First-principles data

At the DFT-PBEsol level, Ba₄Pt₂ZnCuSb₄ (Imm2, #44) (ε_[001] = -1%, uniaxial) shows a theoretical band gap of 0.00 eV.

According to revTPSS, A-type Y₂O₃ (P3̄m1, #164) (ε_[11̄00] = +0.75%, uniaxial) has a theoretical band gap of 4.23 eV. In the lab, unstrained Y2O3 (Ia-3) shows a band gap of 5.6 eV (approximate value).

According to DFT-HSE06, Ag₂GaBSe₄ (I4̄, #82) has a theoretical band gap of 1.99 eV.

At the r2SCAN0 level, CsSiS₃ (P1̄, #2) (ε_[100] = -0.75%, uniaxial) shows a theoretical band gap of 4.24 eV.